DFT results

Task: estimate the r2SCAN ΔSCF on HSE06 geometries result for a Si atom (bonded to 4 Si at 2.33 to 2.34 Å; 2.6 Å from the defect's centre; 8.9 Å into the Si from the interface) at interstitial H (charge -1; 9.0 Å into the Si from the interface) in a stack of SiO2/Si(001) under 1.5% biaxial compressive strain (remark: atoms' shifts narrowly missed their lab check; one small model of the interface; the frozen core made Si's shifts 12% too large in test molecules).
Answer: Si 2p chemical shift relative to the same atom in the absence of the defect -0.57 eV